Calculated properties

Task: estimate the r²SCAN result for B trapped at a vacancy of V in VSi2 (P6222) (B next to 4 Si and 3 V).
Answer: shortest boron-silicon distance 1.93 Å, shortest boron-vanadium distance 2.42 Å, shortest distance from B to the ideal lattice position of a remaining Si atom 1.59 Å and distance from B to the nearest V vacancy 2.6 Å